Computed values

[r2SCAN+rVV10] SiH2I2 on amorphous SiO2 with 4.1 OH/nm², intact molecule, surface coverage 0.69 nm^-2 (remark: one small patch, and a learned potential made the glass; the surface is metastable, as it has a lower form): adsorbate net charge from Bader analysis = 0.09 e, adsorption-induced change in vacuum level, ΔE_vac = 0.07 eV
[r2SCAN] amorphous InGaZnO4 (cooled at 270 K/ps), O atom (bonded to 1 In, 2 Ga and 1 Zn; 2.84 Å from the defect) at an O vacancy holding one H (charge +1; as H on metal; the missing O was bonded to 2 In and 1 Ga; nearest metals Ga at 1.9 Å, In at 2.1 Å, In at 2.5 Å, Ga at 3.5 Å and In at 3.5 Å) (remark: such values missed their lab check; a learned potential made the glass; the sign means little, as η is near 1): NQCC C_Q for ¹⁷O = 0.85 MHz, EFG asymmetry parameter η = 0.96
[PBEsol + Boltzmann transport with a constant relaxation time] YAlGe [Cmcm], r2SCAN structure, axes a < c < b (remark: the same calculation in r2SCAN missed its lab check on Hall coefficients for a constant mean free path; a component's sign depends on the scattering that is assumed; so anisotropic that a polycrystal's value can lie far from the mean): ordinary R_H (B ∥ a, B → 0, 295 K) = -1.47 ×10⁻¹⁰ m³/C, weak-field ordinary Hall coefficient at 295 K with the magnetic field along the b axis = -3.89 ×10⁻¹⁰ m³/C, normal Hall coefficient at 295 K in a weak magnetic field parallel to c (negative for n-type conduction) = 7.79 ×10⁻¹⁰ m³/C, directional mean of the ordinary Hall coefficient for ω_cτ ≪ 1 at 295 K (R_H < 0 for electrons) = 0.811 ×10⁻¹⁰ m³/C
[HSE06] wurtzite AlN [P6_3mc], Ge_Al–N_i complex, ground-state configuration in each charge state (remark: not checked against measurements): (0/−2) thermodynamic transition level above the valence band edge = 4.50 eV, pressure coefficient of the (0/-2) transition level relative to the valence band maximum = 11 meV/GPa, d(E_C − E_T)/dp, 0/-2 level = 32 meV/GPa